First-principles data

r2SCAN run on Cu9Ni2Y3 (space group Immm, #71) finished: states at the Fermi level per eV per atom of its element (Y 4d) = 0.73, states at the Fermi level per eV per atom of its element (Ni 3d) = 0.51, states at the Fermi level per eV per atom of its element (Cu 3d) = 0.089